First-principles data

Y<sub>2</sub>H<sub>3</sub>Se (P4/nmm) | r2SCAN+rVV10 | density: 5.07 g/cc | decomposition energy ΔE<sub>d</sub> (compound minus competing phases): 62 meV per atom | E<sub>coh</sub>: 4.26 eV/atom | density of states at the Fermi energy: 0.21 per eV per atom
TmNi4Au (F-43m, no. 216) | DFT (r2SCAN) | density: 12.34 g/cc | decomposition energy ΔE<sub>d</sub> (compound minus competing phases): 12 meV per atom | density of states at the Fermi energy: 0.84 per eV per atom